Calculated properties

compound & functional & remark & shortest distance to an Ta atom at the transition state of the lowest-barrier hop [Å] & height above the topmost atom of the clean surface at the saddle point of the lowest-barrier hop [Å] & QTAIM (Bader) charge at the saddle point of the lowest-barrier hop [e] & magnitude of the adatom's Hirshfeld magnetic moment (spin only) at the easiest hop's transition state [μ_B] \\
\hline
single Co adatom on Ta(110) with 0.25 ML Si substituted into the top layer & r²SCAN+rVV10 & probably depends on the cell's size; the added element's arrangement is assumed & 2.37 & 1.88 & -0.38 & 1.94 \\